crystal  symmetry  functional  compression modulus [GPa]
Hg2O  P2/c  r2SCAN+rVV10  47